Within r²SCAN+rVV10, a T-phase (P42/nmc) ZrO2 (101) film with 6 layers of metal ions and vacuum on both sides (indexed on a 3.6 × 3.6 × 5.2 Å cell, bare, doped with 2 Lu for Zr and 1 O vacancy per 45 Å² cell, dopants in the outermost cation layer) (remark: this method missed its lab check; the doped film is only metastable with the dopants in the middle) is found to have a Lu segregation energy from the middle of the slab, negative values favourable of -0.400 eV per Lu.

a freestanding HfO2 membrane with (001) faces and 6 cation layers, derived from the monoclinic P21/c polymorph (2×1 cell, bare, doped with 2 Lu for Hf and 1 O vacancy per 53 Å² cell, dopants in the outermost cation layer) was studied in r²SCAN+rVV10 (remark: this method missed its lab check), where its Lu segregation energy from the middle of the slab, negative values favourable equals -0.928 eV per Lu.